DFT results

F-43m InAs(110) on F-43m InP(110) by r2SCAN+rVV10 with HSE06 band edges (remark: this method missed its lab check) → conduction offset (film less substrate) -0.64 eV; vs lab value: the interface of InP with InAs: conduction band offset 0.5 eV (InP's edge is the higher)
tetragonal copper gallium telluride (110)/zinc-blende zinc telluride (110) heterojunction by r2SCAN+rVV10 (remark: this method missed its lab check) → conduction offset (film less substrate) -0.41 eV
cubic aluminum arsenide (110)/zinc-blende beryllium telluride (110) heterojunction by r2SCAN+rVV10 with HSE06 band edges (remark: this method missed its lab check) → conduction offset (film less substrate) -0.65 eV
F-43m AlAs(110) on F-43m InP(110) by r2SCAN+rVV10 with HSE06 band edges (remark: this method missed its lab check) → conduction offset (film less substrate) 0.39 eV
chalcopyrite copper indium telluride (110)/cubic gallium antimonide (110) heterojunction by HSE06 (remark: this method missed its lab check) → conduction offset (film less substrate) -0.15 eV
cubic cadmium sulfide (110)/cubic gallium arsenide (110) heterojunction by r2SCAN+rVV10 with HSE06 band edges (remark: this method missed its lab check) → conduction offset (film less substrate) -0.62 eV
zinc-blende beryllium telluride (110)/tetragonal copper indium diselenide (110) heterojunction by HSE06 (remark: this method missed its lab check) → conduction offset (film less substrate) 1.75 eV
zinc-blende aluminum antimonide (100)/cubic cadmium selenide (100) heterojunction, lattice match 3 by r2SCAN+rVV10 (remark: this method missed its lab check) → conduction offset (film less substrate) 1.15 eV
I-42d CuAlSe2(110) on I-42d CuInS2(110), fit 2 by r2SCAN+rVV10 with HSE06 band edges (remark: this method missed its lab check) → conduction offset (film less substrate) 1.12 eV